Computed values

Calculations on Hf on Ge's site next to Hf on Ge's site in α-quartz GeO2 in P3121 (charge +1, spin 1/2, about C1 symmetry, nucleus: Ge with 4 O at 1.72 to 1.75 Å, 3.68 Å from the atom with the most spin) with DD-PBE0 on HSE06 geometries (remark: a lower, rearranged state exists; the sign means little, as η is near 1) yield a germanium-73 quadrupole coupling constant (QCC) of 18.4 MHz.